DFT results

Cs₄F₂ICl in P4/m; DFT (PBEsol); electron effective mass m* 0.37 m_0
BiSbTe₃ in R3m; r²SCAN+D4 (remark: doubtful: the gap is so narrow that the bands may be inverted); electron effective mass m* 0.10 m_0
AlGaInScO₆ in R3; WC; electron effective mass m* 0.34 m_0
Ag₂RbI₃ in Cmcm; DFT (PBEsol); electron effective mass m* 0.25 m_0
Na3I2Br in P-6m2; DFT (PBEsol); electron effective mass m* 0.29 m_0
Sn₂Ge₄Se₃Te₃ in Cm; DFT (PBE) (remark: doubtful: the gap is so narrow that the bands may be inverted); electron effective mass m* 0.19 m_0
Ge₂SnN₄ in Pm; DFT (PBE); electron effective mass m* 0.17 m_0
GeSiO₄ in F222; DFT (PBEsol); electron effective mass m* 0.39 m_0
In2SeS in P63mc; PBE+D3; electron effective mass m* 0.10 m_0
Mg2CdHgI8 in Pm; PBE+D3; electron effective mass m* 0.38 m_0
HfZr3Sn4S16 in P2/m; DFT (r2SCAN); electron effective mass m* 0.26 m_0
AlGaInAs₃ in P3m1; DFT (PBE) (remark: doubtful: the gap is so narrow that the bands may be inverted); electron effective mass m* 0.03 m_0